formula & case & method & remark & E$_{ads}$ per N atom vs. gas-phase NH$_3$ − (3/2) H$_2$, negative when exothermic [eV] \\
\hline
layer of atomic N on the Rh(100) surface & 5.2 N atoms/nm² & r2SCAN+rVV10 on rescaled rev-vdW-DF2 geometries & the same calculation in rev-vdW-DF2 missed its lab check on pure metals & 0.38 \\